DFT results

1. orthorhombic BiCu2O2(AsO4) (Pnma): r2SCAN avg. on-site spring constant k of Bi 186 N/m, avg. on-site spring constant k of Cu 220 N/m, avg. on-site spring constant k of As 729 N/m, avg. on-site spring constant k of O 228 N/m
2. orthorhombic Ca2Ru2O7 (Ima2): r2SCAN avg. on-site spring constant k of Ca 103 N/m, avg. on-site spring constant k of Ru 509 N/m, avg. on-site spring constant k of O 198 N/m
3. YNiAl2 (Cmcm): r2SCAN avg. on-site spring constant k of Y 114 N/m, avg. on-site spring constant k of Ni 131 N/m, avg. on-site spring constant k of Al 123 N/m
4. 1T-HfS2 (P-3m1): r²SCAN+rVV10 avg. on-site spring constant k of Hf 190 N/m, avg. on-site spring constant k of S 140 N/m
5. rhombohedral Mn2GaCr3Se8 (R-3m): r2SCAN avg. on-site spring constant k of Mn 103 N/m, avg. on-site spring constant k of Ga 90 N/m, avg. on-site spring constant k of Cr 165 N/m, avg. on-site spring constant k of Se 126 N/m
6. orthorhombic LuTiO3 (Pnma): r²SCAN+U avg. on-site spring constant k of Lu 215 N/m, avg. on-site spring constant k of Ti 306 N/m, avg. on-site spring constant k of O 180 N/m
7. monoclinic Li3Y(BO3)2 (P2_1/c): r2SCAN avg. on-site spring constant k of Li 85 N/m, avg. on-site spring constant k of Y 249 N/m, avg. on-site spring constant k of B 633 N/m, avg. on-site spring constant k of O 320 N/m
8. BaCoP2O7 (P-1): r²SCAN+U avg. on-site spring constant k of Ba 92 N/m, avg. on-site spring constant k of Co 177 N/m, avg. on-site spring constant k of P 1014 N/m, avg. on-site spring constant k of O 350 N/m